First-principles data

Q: What does TM give for BaCaSe6 [Amm2] (remark: doubtful: the cell and its end members may not have kept one structure)?
A: The E_mix (ref. BaSe3 and CaSe3, both Cmcm) is 29.74 meV atom⁻¹.